{"compound": "SiO2 on strained Si0.75Ge0.25(001), lattice-matched in-plane to Si", "system": "Si dangling bond (backed by two Si and one Ge, a model of the Pb1 centre) near the interface, 1.0 Å into the Si0.75Ge0.25 from interface 1, total charge 0, reaction: Si-H + HF → Si-F + H2", "method": "r2SCAN+rVV10", "remark": "one path at one site in one model; the products have a lower arrangement; not checked against measurements", "energy of the final state with respect to the neutral passivated site alone and a free HF molecule [eV]": -0.24}